First-principles data

## Zr2TiVAs2 (Immm)
SCAN+rVV10 results
remark: doubtful
mixing enthalpy with respect to I4/mmm ZrTiAs and I4/mmm ZrVAs: -18.09 meV per atom